First-principles data

underdense amorphous InGaZnO$_{4}$ of density 4.75 g/cm³, Ga atom (neighbours O at 1.80, 1.80, 1.86 and 1.97 Å; nearest metal Zn at 2.96 Å; 2.42 Å from the defect) at interstitial H (charge +1; as a hydroxyl; nearest metals Ga at 2.4 Å, In at 2.6 Å, Zn at 2.8 Å, Ga at 3.2 Å and Zn at 3.3 Å) by LAK on r²SCAN geometries (remark: such values missed their lab check; a learned potential made the glass) => quadrupole coupling C_Q of ⁷¹Ga 27.4 MHz, field-gradient asymmetry η 0.42